DFT results

| formula | space group | system | functional | result |
|---|---|---|---|---|
| ruthenium metal | P6₃/mmc | Co impurity on the (0001) surface, unreconstructed vicinal (011̄9) surface with alternating A and B steps, mean terrace width 10.5 Å, Co adatom attached to the close-packed B step (triangular microfacet), one Co per 8.1 Å of step length | PBEsol | magnetic moment on the Co atom 1.6 Bohr magnetons |
| Al | Fm-3m | Co migration by the vacancy mechanism, on Al's site, paired with a vacancy of Al | r2SCAN | μ(Co) in the lowest-energy state 0 Bohr magnetons; relaxation volume Ω_rel of the lowest-energy state -15.2 Å3; closest Co-Al contact in the lowest-energy structure 2.59 Å |
| Cu | Fm-3m | solute Co on the (111) surface, unreconstructed, with the A step (close-packed, with a square microfacet), on the vicinal (557) surface with terraces 12.4 Å wide, one Co per 7.6 Å of step, with Co in place of a top-layer Cu atom in the terrace's middle | RPBE on rescaled PBEsol geometries | magnetic moment on the Co atom 1.6 Bohr magnetons |